First-principles data

rhombohedral Ba3In4O9 (space group No. 155), positive charge carriers (holes)
functional: HSE06 + SOC
Seebeck coefficient at 300 K and a carrier concentration of 1e+18 cm⁻³: 765 uV/K
Seebeck coefficient at 300 K and a carrier concentration of 1e+19 cm⁻³: 567 uV/K
Seebeck coefficient at 300 K and a carrier concentration of 1e+20 cm⁻³: 368 uV/K
Seebeck coefficient at 300 K and a carrier concentration of 1e+21 cm⁻³: 168 uV/K